DFT results

Formula  Case  Method  Remark  Segregation energy from the fifth atomic layer to an adatom's place (negative if favourable) [eV]
bare GaAs(111)B-(2×2)  neutral Se atom on As's site, slab model with a 1.66 nm² lateral cell  RPBE//r²SCAN+rVV10  r2SCAN+rVV10 missed its lab check; the dopant has lost some of that site's bonds  0.22